DFT results

formula & system & method & remark & result \\
\hline
α-cristobalite SiO₂(101) with 4.9 single Si-OH groups per nm² & reaction Hf-O-H* + AlMe3 → Hf-O-AlMe2* + CH4 (next cycle's ligand exchange; following O-H* + HfCl4 → O-HfCl3* + HCl and then O-HfCl3* + H2O → O-HfCl2(OH)* + HCl and then O-HfCl2(OH)* + H2O → O-HfCl(OH)2* + HCl and then O-HfCl(OH)2* + H2O → O-Hf(OH)3* + HCl; the grafted Hf is bonded to one O and one OH of the surface), 1.63 nm² surface cell & ωB97M-V//r²SCAN+rVV10 & r2SCAN+rVV10 missed its lab check on barriers & forward reaction barrier from the adsorbed state 0.78 eV; TS energy vs. separated reactants -0.79 eV; reverse reaction barrier relative to the adsorbed product state 1.52 eV; Ea,overall incl. desorption (largest energy increase from any state to a later one) 0.78 eV \\
clean (001) surface of silicon with 2×1 periodicity & reaction GeH3Cl(g) → GeH3* + Cl* (dissociative adsorption; the two halves go to facing atoms of two dimer rows) at whichever two nearby dimer atoms give the lowest path (bare Si and bare Si), 2.36 nm² surface cell & HSE06-D3(BJ)//r²SCAN+rVV10 & r2SCAN+rVV10 missed its lab check on barriers; a state with two lone dangling bonds may have a lower, spin-polarized form; the saddle may be that of another motion & forward reaction barrier from the adsorbed state 0.03 eV; TS energy vs. separated reactants -0.75 eV; reverse barrier 1.75 eV; ΔE‡_overall, largest rise from any state to a subsequent one 0.03 eV \\